First-principles data

LAK on r2SCAN geometries predicts that an In atom (bonded to 6 O; 3.50 Å from the defect) at interstitial H (charge -1; as a hydroxyl; nearest metals Ga at 2.7 Å, Zn at 2.7 Å, In at 2.8 Å, In at 3.0 Å and In at 3.2 Å) in amorphous phase of In-Ga-Zn-O with 10:1:1 cation stoichiometry (remark: such values missed their lab check, which had only other elements; a learned potential made the glass; it may ionize in a larger cell; metals trap two of the electrons, and in HSE06 such forms are almost never as stable as charge +1; includes a lasting rearrangement of the glass) has a quadrupole coupling C_Q of ¹¹⁵In of -209 MHz.
DFT-r2SCAN gives an In atom (bonded to 6 O; to 5 O without the defect; 3.76 Å from the defect) at an O vacancy with one H 2.3 Å away (charge -1; as H on metal; the missing O was bonded to 3 In; the metals nearest to the vacant site are In at 1.3 Å, In at 2.0 Å, In at 2.5 Å, In at 3.7 Å and In at 3.8 Å) in amorphous In-Ga oxide (In:Ga = 3:1) (remark: such values missed their lab check, which had only other elements; a learned potential made the glass; the structure isn't a minimum in HSE06; it may ionize in a larger cell; metals trap two of the electrons, and in HSE06 such forms are almost never as stable as charge +1) a quadrupole coupling C_Q of ¹¹⁵In of -344 MHz and a field-gradient asymmetry η of 0.51.
LAK on r2SCAN geometries gives an In atom (bonded to 6 O; to 5 O without the defect; 2.80 Å from the defect) at interstitial H (charge -1; as a hydroxyl; nearest metals Ga at 2.5 Å, In at 2.7 Å, In at 2.8 Å, In at 3.0 Å and In at 3.1 Å) in amorphous oxide of In and Ga in the atomic ratio 2:1 (remark: such values missed their lab check, which had only other elements; a learned potential made the glass; it may ionize in a larger cell; metals trap two of the electrons, and in HSE06 such forms are almost never as stable as charge +1; includes a lasting rearrangement of the glass) a quadrupole coupling C_Q of ¹¹⁵In of -197 MHz.
HSE06 on r2SCAN geometries predicts that an In atom (bonded to 5 O; 3.58 Å from the defect) at interstitial H (charge +1; as a hydroxyl; nearest metals Zn at 2.4 Å, In at 2.6 Å, In at 2.7 Å, In at 3.0 Å and In at 3.1 Å) in amorphous oxide of In and Zn in the atomic ratio 5:1 (remark: such values missed their lab check, which had only other elements; a learned potential made the glass; the sign means little, as η is near 1) has a quadrupole coupling C_Q of ¹¹⁵In of 193 MHz.
DFT-r2SCAN predicts that an In atom (bonded to 6 O; 2.84 Å from the defect) at interstitial H (charge +1; as a hydroxyl; nearest metals Ga at 2.3 Å, Ga at 2.5 Å, In at 2.8 Å, Ga at 2.8 Å and In at 3.3 Å) in amorphous oxide of In and Ga in the atomic ratio 1:5 (remark: such values missed their lab check, which had only other elements; a learned potential made the glass; includes a lasting rearrangement of the glass) has a quadrupole coupling C_Q of ¹¹⁵In of 228 MHz and a field-gradient asymmetry η of 0.26.
LAK on r2SCAN geometries gives an In atom (bonded to 6 O; 3.84 Å from the defect) at an O vacancy holding two H (charge 0; as two H on metals; the missing O was bonded to 3 In and 1 Zn; nearest metals In at 2.0 Å, In at 2.1 Å, In at 2.4 Å, Zn at 2.7 Å and In at 3.3 Å) in amorphous oxide of In and Zn in the atomic ratio 2:1 (remark: such values missed their lab check, which had only other elements; a learned potential made the glass) a quadrupole coupling C_Q of ¹¹⁵In of 315 MHz.
DFT-r2SCAN gives an In atom (bonded to 5 O; 2.99 Å from the defect) at interstitial H (charge -1; as a hydroxyl; nearest metals Zn at 2.4 Å, Zn at 2.9 Å, In at 2.9 Å, Zn at 2.9 Å and In at 3.0 Å) in amorphous oxide of In and Zn in the atomic ratio 1:3 (remark: such values missed their lab check, which had only other elements; a learned potential made the glass; it may ionize in a larger cell; metals trap two of the electrons, and in HSE06 such forms are almost never as stable as charge +1; includes a lasting rearrangement of the glass) a quadrupole coupling C_Q of ¹¹⁵In of -181 MHz and a field-gradient asymmetry η of 0.22.
HSE06 on r2SCAN geometries gives an In atom (bonded to 5 O; 3.33 Å from the defect) at an O vacancy (charge +2; the missing O was bonded to 2 In, 1 Ga and 1 Zn; nearest metals Zn at 2.0 Å, Ga at 2.5 Å, In at 2.6 Å, In at 2.7 Å and Ga at 2.8 Å) in amorphous phase of In-Ga-Zn-O with 2:1:2 cation stoichiometry (remark: such values missed their lab check, which had only other elements; a learned potential made the glass) a quadrupole coupling C_Q of ¹¹⁵In of 139 MHz.
LAK on r2SCAN geometries predicts that an In atom (bonded to 6 O; 3.47 Å from the defect) at interstitial H (charge -1; as H on metal; nearest metals Ga at 1.6 Å, In at 2.0 Å, Zn at 3.0 Å, Ga at 3.1 Å and In at 3.5 Å) in amorphous phase of In-Ga-Zn-O with 2:3:1 cation stoichiometry (remark: such values missed their lab check, which had only other elements; a learned potential made the glass; usually not the lowest form at this charge; includes a lasting rearrangement of the glass) has a quadrupole coupling C_Q of ¹¹⁵In of 172 MHz.
DFT-r2SCAN predicts that an In atom (bonded to 5 O; 3.58 Å from the defect) at interstitial H (charge -1; as H on metal; nearest metals In at 1.9 Å, In at 2.8 Å, In at 2.8 Å, In at 3.1 Å and In at 3.5 Å) in amorphous In2O3 (remark: such values missed their lab check, which had only other elements; a learned potential made the glass; usually not the lowest form at this charge) has a quadrupole coupling C_Q of ¹¹⁵In of 282 MHz and a field-gradient asymmetry η of 0.38.
LAK on r2SCAN geometries gives an In atom (bonded to 5 O at 2.00 to 2.24 Å) in amorphous In-Ga-Zn oxide (In:Ga:Zn = 3:2:1) (defect-free, quenched sample 6) (remark: such values missed their lab check, which had only other elements; a learned potential made the glass) a quadrupole coupling C_Q of ¹¹⁵In of -346 MHz.
DFT-r2SCAN predicts that an In atom (bonded to 5 O; to 6 O without the defect; 2.57 Å from the defect) at an O vacancy (charge 0; the missing O was bonded to 4 In; nearest metals In at 1.8 Å, In at 2.1 Å, In at 2.4 Å, In at 2.6 Å and In at 3.8 Å) in amorphous phase of In-Ga-Zn-O with 3:1:1 cation stoichiometry (remark: such values missed their lab check, which had only other elements; a learned potential made the glass) has a quadrupole coupling C_Q of ¹¹⁵In of -203 MHz and a field-gradient asymmetry η of 0.75.
HSE06 on r2SCAN geometries predicts that an In atom (bonded to 6 O; to 5 O without the defect; 3.72 Å from the defect) at an O vacancy (charge +2; the missing O was bonded to 2 In and 2 Zn; nearest metals Zn at 2.4 Å, In at 2.6 Å, Zn at 2.6 Å, In at 2.7 Å and In at 3.3 Å) in amorphous phase of In-Ga-Zn-O with 5:1:3 cation stoichiometry (remark: such values missed their lab check, which had only other elements; a learned potential made the glass; includes a lasting rearrangement of the glass; the sign means little, as η is near 1) has a quadrupole coupling C_Q of ¹¹⁵In of 385 MHz.
HSE06 on r2SCAN geometries gives an In atom (bonded to 5 O; to 6 O without the defect; 3.50 Å from the defect) at an O vacancy (charge +2; the missing O was bonded to 1 In and 2 Ga; nearest metals Ga at 2.1 Å, Ga at 2.4 Å, Ga at 2.8 Å, In at 3.2 Å and Ga at 3.4 Å) in amorphous oxide of In and Ga in the atomic ratio 1:2 (remark: such values missed their lab check, which had only other elements; a learned potential made the glass; includes a lasting rearrangement of the glass) a quadrupole coupling C_Q of ¹¹⁵In of 143 MHz.
HSE06 on r2SCAN geometries gives an In atom (with a share of the trapped electrons; neighbours O at 2.14, 2.23, 2.42 and 2.47 Å; nearest metal Zn at 2.71 Å; 4.24 Å from the defect) at interstitial H (charge -1; as a hydroxyl; nearest metals Ga at 2.4 Å, Zn at 2.5 Å, Ga at 2.8 Å, In at 2.8 Å and Zn at 3.0 Å) in amorphous phase of In-Ga-Zn-O with 1:4:1 cation stoichiometry (remark: such values missed their lab check, which had only other elements; a learned potential made the glass; metals trap two of the electrons, and in HSE06 such forms are almost never as stable as charge +1) a quadrupole coupling C_Q of ¹¹⁵In of -374 MHz and a field-gradient asymmetry η of 0.36.
DFT-r2SCAN gives an In atom (bonded to 5 O; 3.85 Å from the defect) at an O vacancy holding one H (charge -1; as H on metal; the missing O was bonded to 1 In and 3 Zn; nearest metals In at 1.6 Å, Zn at 2.0 Å, Zn at 2.0 Å, Zn at 2.2 Å and Zn at 3.1 Å) in amorphous phase of In-Ga-Zn-O with 2:1:3 cation stoichiometry (remark: such values missed their lab check, which had only other elements; a learned potential made the glass; it may ionize in a larger cell; metals trap two of the electrons, and in HSE06 such forms are almost never as stable as charge +1) a quadrupole coupling C_Q of ¹¹⁵In of 128 MHz and a field-gradient asymmetry η of 0.56.
DFT-r2SCAN gives an In atom (bonded to 6 O; 3.65 Å from the defect) at an O vacancy with one H 3.4 Å away (charge -1; as H on metal; the missing O was bonded to 3 In and 1 Zn; the metals nearest to the vacant site are Ga at 1.6 Å, In at 1.7 Å, In at 2.4 Å, Zn at 3.0 Å and In at 3.6 Å) in amorphous phase of In-Ga-Zn-O with 2:1:1 cation stoichiometry (remark: such values missed their lab check, which had only other elements; a learned potential made the glass; metals trap two of the electrons, and in HSE06 such forms are almost never as stable as charge +1) a quadrupole coupling C_Q of ¹¹⁵In of -124 MHz and a field-gradient asymmetry η of 0.78.
DFT-r2SCAN predicts that an In atom (with a share of the trapped electrons; neighbours O at 2.09, 2.09, 2.20 and 2.47 Å; nearest metal Zn at 2.66 Å; 1.92 Å from the defect) at an O vacancy holding one H (charge -1; as H on metal; the missing O was bonded to 2 In and 2 Zn; nearest metals Zn at 1.8 Å, In at 1.9 Å, In at 1.9 Å, Zn at 2.5 Å and Zn at 3.1 Å) in amorphous phase of In-Ga-Zn-O with 5:1:6 cation stoichiometry (remark: such values missed their lab check, which had only other elements; a learned potential made the glass; the structure isn't a minimum in HSE06; metals trap two of the electrons, and in HSE06 such forms are almost never as stable as charge +1; the sign means little, as η is near 1) has a quadrupole coupling C_Q of ¹¹⁵In of 233 MHz and a field-gradient asymmetry η of 0.86.